| Compound | Case | Functional | Remark | Result |
|---|---|---|---|---|
| uncovered (111) face of CoSi$_{2}$ with a terminal silicon–cobalt–silicon trilayer | B atom (bonded to 3 Cl, and to Co of the surface) of intact adsorbed BCl3, at a coverage of 0.91/nm² | r2SCAN ΔSCF on r2SCAN+rVV10 geometries | its lab check passed, but had no case like this; at best metastable, as a reacted form is lower | BE(B 1s) relative to the Fermi edge with single-line experimental calibration 191.85 eV |
| a-HfO$_{2}$ | one Kr atom, at the bottleneck of one simulation cell, centered 1.18 Å from the nearest atom of the unperturbed glass, shortest guest–host contact Kr···O 2.43 Å | r2SCAN on r2SCAN+rVV10 geometries | not checked against measurements; a learned potential made the glass; bonds of the glass change; the gas only turns or shifts at the saddle; the barrier is only a lower bound for its path; a lower path may be missing | permeation barrier (highest point on the lowest-barrier path through the glass, relative to the free gas) 7.75 eV; activation energy for diffusion, from the most stable site to the top of the easiest path through the glass 5.04 eV |
| SiF$_{2}$CH$_{3}$_ads → SiFCH$_{3}$_ads + F_ads on silicon-terminated NiSi$_{2}$(111) | - | r2SCAN+rVV10//rev-vdW-DF2 | the same calculation in rev-vdW-DF2 missed its lab check | activation energy from the adsorbed reactant 0.98 eV |
| Si$_{27}$C$_{18}$O$_{45}$H$_{54}$ model of organosilicate glass (SiCOH) with a methyl-to-silicon ratio of 2:3 | reaction Si-O + HCl → Si-Cl + H-O of one molecule with one Si-O bond, in the activated complex for reaction at Si in 4-fold O coordination, cleaving a typical 1.62 Å bond to O that links 2 Si at an angle of 145° | r2SCAN+rVV10 | the glass is a bond-switching model | Bader charge on Si at the site of attack 3.20 e; Bader charge on the leaving O atom -1.52 e; QTAIM charge of the molecule's Cl atom -0.75 e; Bader effective charge of the H atom that undergoes transfer 0.67 e |
| the reaction SiF2CH3* → SiFCH3* + F* on Si-terminated C49-TiSi2(021) (axes a < c < b) | - | r2SCAN+rVV10//rev-vdW-DF2 | the same calculation in rev-vdW-DF2 missed its lab check | activation energy from the adsorbed reactant 0.91 eV |
| Fe_Hf in free-standing monolayer 1T-HfS$_{2}$ | - | rev-vdW-DF2 | a lower bound, as the guest's own compounds aren't counted; not checked against measurements | formation energy of the neutral defect, Hf-rich, relative to body-centred cubic Fe 4.85 eV; formation energy of the neutral defect, S-rich, relative to body-centred cubic Fe 0.14 eV |
| bare Mo(110) surface | tetrakis(dimethylamido)hafnium adsorbed on a full inhibitor layer of pyridine (bound by pyridine → C5H4N* + ½ H2; 4.6 per nm²), 1.54 nm² supercell | r2SCAN+rVV10 | not checked against measurements | energy change on adsorption of the intact molecule (negative if bound) -0.70 eV |
| gas-phase reaction SnH3(NHMe) → SnH2 + MeNH2 | - | CCSD(T)//PBE0-D3(BJ) | not checked against measurements | reaction enthalpy at 298 K 63.6 kJ mol⁻¹ |